Simulation summary

When ilmenite-type zinc metagermanate (under biaxial strain of +3% in the (11-20) plane) is calculated with RS-DDH, the computed VBM–CBM gap is 4.8 eV. When lithium arsenide (Li3As) in Fm-3m is calculated with LDA, the computed VBM–CBM gap is 1.2 eV. We ran vdW-DF2 on Tl4O4ClFI2 in Fmm2 and found that its computed VBM–CBM gap is 0.0 eV. We ran PBE0 on CF5NS2 in P-1 (P = 1 GPa) and found that its computed VBM–CBM gap is 5.2 eV. When BiInSb2S6 in Cm is calculated with HSE06+D3(BJ), the computed VBM–CBM gap is 1.3 eV. We ran HSE06 on CaMgPO4F in C2/c (+3.38% [100]/[010] shear strain) and found that its computed VBM–CBM gap is 7.7 eV. We ran LAK on Ba2Pd in I4/mmm (cell parameters taken from Sr2Pd) and found that its computed VBM–CBM gap is 0.0 eV. When Nb4W5 in P-3m1 is calculated with LDA, the computed VBM–CBM gap is 0.0 eV.